Computed values

Within DFT-LDA, trigonal ordered ZnS0.25Te0.75 [P3m1, No. 156] is found to have a hole mass (harmonic mean over directions) of 0.216 m_e.

Within DFT-LDA, BaIn2PbCl6 [R3] (on the lattice of SrIn2PbCl6) is found to have a calculated band gap of 2.8 eV.